crystal, system, method, remark, ¹⁷O NMR quadrupolar coupling parameter C_Q [MHz]
InGaZnO₄ in the amorphous phase, "O atom (bonded to 1 Ga and 2 Zn; to 1 In, 1 Ga and 2 Zn without the defect; 3.02 Å from the defect) at an O vacancy (charge 0; the missing O was bonded to 1 Ga and 2 Zn; nearest metals Ga at 1.5 Å, Zn at 1.5 Å, Zn at 2.2 Å, Ga at 3.2 Å and Ga at 3.6 Å)", HSE06 on r2SCAN geometries, "such values missed their lab check; a learned potential made the glass; the sign means little, as η is near 1", 3.62